A freestanding 1.1-nm-thick (110)-oriented thin film of Os$_{2}$Al$_{3}$ in I4/mmm (number of atomic layers: 5, T: 300 K, transport axis: [1-10]) was studied in PBEsol on rescaled r2SCAN geometries (remark: not checked against measurements), where its ballistic conductance per unit width at E − E$_{F}$ = -0.2 eV equals 7.50 G₀/nm, its ballistic conductance per unit width at E − E$_{F}$ = -0.1 eV equals 8.74 G₀/nm, its ballistic conductance per unit width at E − E$_{F}$ = +0.1 eV equals 6.91 G₀/nm and its ballistic conductance per unit width at E − E$_{F}$ = +0.2 eV equals 5.87 G₀/nm.